Simulation summary

1. In3Ga2N5 in R3m: PBEsol C44 54.26 GPa, polycrystalline Poisson's ratio ν (Hill average) 0.312, empirical-model Hv 9.716 GPa, longitudinal sound velocity v_l (polycrystalline) 5.946 km/s, polycrystalline transverse sound velocity 3.110 km/s, elastic Debye temperature θ_D 431.5 K
2. InGaBP3 in P63mc: PBEsol C44 39.21 GPa, polycrystalline Poisson's ratio ν (Hill average) 0.284, empirical-model Hv 6.534 GPa, longitudinal sound velocity v_l (polycrystalline) 5.798 km/s, polycrystalline transverse sound velocity 3.185 km/s, elastic Debye temperature θ_D 398.2 K
3. CaMg2As2 in P-3m1: PBEsol C44 42.10 GPa, polycrystalline Poisson's ratio ν (Hill average) 0.212, longitudinal sound velocity v_l (polycrystalline) 5.489 km/s, polycrystalline transverse sound velocity 3.318 km/s, elastic Debye temperature θ_D 384.2 K
4. Rh3NiGa2 in P-3m1: PET-OMat-S (machine-learned potential) C44 70.18 GPa, polycrystalline Poisson's ratio ν (Hill average) 0.326, longitudinal sound velocity v_l (polycrystalline) 5.357 km/s, polycrystalline transverse sound velocity 2.721 km/s, elastic Debye temperature θ_D 381.1 K
5. Zr4CoPd in P4/mmm: MACE-MPA-0 (machine-learned potential) C44 52.24 GPa, polycrystalline Poisson's ratio ν (Hill average) 0.352, longitudinal sound velocity v_l (polycrystalline) 4.989 km/s, polycrystalline transverse sound velocity 2.386 km/s, elastic Debye temperature θ_D 297.4 K
6. Mo6IrPt in P4/mmm: PET-MAD-S 1.6 (machine-learned potential) C44 120.5 GPa, polycrystalline Poisson's ratio ν (Hill average) 0.378, longitudinal sound velocity v_l (polycrystalline) 5.066 km/s, polycrystalline transverse sound velocity 2.243 km/s, elastic Debye temperature θ_D 303.6 K
7. NiRhAl2 in P4/mmm: HSE06 C44 118.2 GPa
8. Ti2NbMoN4 in P-6m2: PET-OMAD-S (machine-learned potential) C44 167.5 GPa, polycrystalline Poisson's ratio ν (Hill average) 0.251, longitudinal sound velocity v_l (polycrystalline) 8.569 km/s, polycrystalline transverse sound velocity 4.939 km/s, elastic Debye temperature θ_D 761.3 K